Sn segregated at the Σ9 (114)[1-10] symmetric tilt grain boundary in bcc Mo, one solute atom per 0.84 nm²
functional: RPBE
remark: the same calculation in r2SCAN missed its lab check
min E_seg vs. substitutional solute in bulk Mo (E_seg < 0: segregation favored): -1.23 eV